Calculated properties

- HfPd<sub>2</sub> (space group Cmcm): r2SCAN electrons per atom (filled shells, Hf 5d) 2.8, band centre from the Fermi level (filled shells, Hf 5d) -3.02 eV, electrons per atom (filled shells, Pd 4d) 9.2, band centre from the Fermi level (filled shells, Pd 4d) -3.64 eV
- K3La2CeSe6 (space group C2/m): r2SCAN+rVV10 electrons per atom (filled shells, Ce 4f) 1.2, band centre from the valence band top (filled shells, Ce 4f) -0.24 eV, electrons per atom (filled shells, Se 4p) 4.8, band centre from the valence band top (filled shells, Se 4p) -2.58 eV
- HfPd<sub>6</sub>Al<sub>5</sub> (space group Immm): r2SCAN electrons per atom (filled shells, Hf 5d) 2.8, band centre from the Fermi level (filled shells, Hf 5d) -3.66 eV, electrons per atom (filled shells, Pd 4d) 9.3, band centre from the Fermi level (filled shells, Pd 4d) -4.17 eV, electrons per atom (filled shells, Al 3p) 2.2, band centre from the Fermi level (filled shells, Al 3p) -4.09 eV
- AgPd4O8 (space group R-3m): r2SCAN electrons per atom (filled shells, Ag 4d) 9.8, band centre from the Fermi level (filled shells, Ag 4d) -2.78 eV, electrons per atom (filled shells, Pd 4d) 8.0, band centre from the Fermi level (filled shells, Pd 4d) -4.78 eV, electrons per atom (filled shells, O 2p) 4.8, band centre from the Fermi level (filled shells, O 2p) -4.82 eV
- Li<sub>5</sub>PaSe<sub>5</sub> (space group C2/m): r2SCAN electrons per atom (filled shells, Pa 6d) 2.9, electrons per atom (filled shells, Pa 5f) 1.7, band centre from the valence band top (filled shells, Pa 5f) -1.11 eV, electrons per atom (filled shells, Se 4p) 4.8, band centre from the valence band top (filled shells, Se 4p) -1.68 eV
- LaCo<sub>2</sub>Al<sub>9</sub> (space group P6/mmm): r2SCAN electrons per atom (filled shells, Al 3p) 2.2, band centre from the Fermi level (filled shells, Al 3p) -4.09 eV
- Sc5Hf (space group C2/m): r2SCAN electrons per atom (filled shells, Sc 3d) 1.8, band centre from the Fermi level (filled shells, Sc 3d) -0.93 eV, electrons per atom (filled shells, Hf 5d) 3.2, band centre from the Fermi level (filled shells, Hf 5d) -0.95 eV
- YNb4S8 (space group P63/mmc): r2SCAN electrons per atom (filled shells, Y 4d) 1.7, electrons per atom (filled shells, Nb 4d) 4.1, electrons per atom (filled shells, S 3p) 4.5, band centre from the Fermi level (filled shells, S 3p) -3.71 eV